Simulation summary

| Formula | Symmetry | Case | Method | Remark | Electron effective mass m* [m_e] | experiment |
|---|---|---|---|---|---|---|
| C3In2N6 | C2/m, #12 | - | mTASK | - | 0.57 | - |
| AsClSe | P21/m, #11 | - | rev-vdW-DF2 | - | 0.29 | - |
| Sc4Se3Te3 | R-3m, #166 | +1.5% biaxial strain in the (0001) plane | r²SCAN+D3(BJ) | - | 0.66 | - |
| PbNb6O16 | Amm2 | - | DFT-PBEsol | - | 0.54 | - |
| NiCu2Mn2O6 | R3 | - | AM05 | - | 1.43 | - |
| SnGeSi4N8 | Pm | -0.5% uniaxial strain along [100] | mBJ | - | 0.50 | - |
| C4H12F4O2Se2Sn2 | P-1, #2 | - | rVV10 | - | 1.20 | - |
| HLuOSe | P21/m, #11 | - | HSE12s | - | 1.24 | - |
| C3H3IN2O3 | P21/m, #11 | - | HSE06+D3 | doubtful | 5.57 | - |
| CaN6 | Fddd | - | DFT-PBEsol | - | 0.80 | - |
| C18H14O2Se2 | P-1, #2 | +1.5% biaxial strain in the (001) plane | AK13 | doubtful | 1.99 | - |
| Ag3KO6Rb2 | C2/m, #12 | C2/m order with 67% unlike pairs | DFT-PBEsol | - | 0.70 | - |
| LaNa2Se4Y | P2/m, #10 | - | WC | doubtful | 0.51 | - |
| N2OTaY | Fmmm, #69 | - | SCAN | doubtful | 0.42 | - |
| AuGaCl4 | P-1 | - | r²SCAN+D3(BJ) | - | 0.68 | - |
| La3LuMg2O8 | Amm2, #38 | - | MGGAC | - | 0.55 | - |
| AlCuTe4Zn2 | Aem2, #39 | - | DFT-PBEsol | - | 0.10 | - |
| Rb4SeTe3 | Pm, #6 | +3% biaxial strain in the (001) plane, other dimensions held | rMS-RPBEl | - | 0.98 | - |
| Ag2CdS2Se2Si | C2, #5 | - | MGGAC | - | 0.22 | - |
| Al2Ga2N7Sc3 | R3m, #160 | -1.2% uniaxial strain along [11-20] | DFT-r2SCAN | doubtful | 0.44 | - |
| Cd8SeTe7 | Pmm2 | - | DFT-r2SCAN | - | 0.09 | - |
| GaIn5P6 | P3m1, #156 | - | WC | - | 0.06 | - |
| cinnabar-type mercury(II) selenide | P3221, #154 | +3.6% shear strain between [11-20] and [1-100] | HSE06+D3(BJ) | - | 0.47 | unstrained HgSe (F-43m): electron mass = 0.03 m_e (density-of-states) |
| NSe | P21/c, #14 | - | r²SCAN+D3(BJ) | - | 0.66 | - |
| HfO7SnSr3 | I4mm, #107 | - | DFT-PBEsol | - | 0.43 | - |
| CH3GeNO | Pnma, #62 | at 6 GPa | rVV10 | - | 0.65 | - |
| C5H7N11O6 | P-1 | at 2 GPa | rVV10 | doubtful | 5.56 | - |
| carbon bisulfide | Cmce, #64 | - | rVV10 | doubtful | 0.92 | - |
| Bi2CuKO2Se2 | P-4m2, #115 | - | TASK | - | 0.22 | - |
| CuF6Rb | R-3, #148 | - | MN15-L | doubtful | 4.17 | - |
| O8SiY4 | C2/m, #12 | at 3 GPa | DFT-r2SCAN | - | 0.58 | - |
| urea (CH4N2O) | P-421m, #113 | - | DFT (LDA) | - | 0.79 | - |